First-principles data

AgGdPb (space group P63/mmc, hexagonal), lattice fixed to that of GdCuPb | DFT (PBE) | maximum atom-resolved spin moment 6.797 μ_B
O12TeW3 (space group Pmmm, orthorhombic) | MACE-MPA-0 (machine-learned potential) | mean atomic volume 14.3 A^3/atom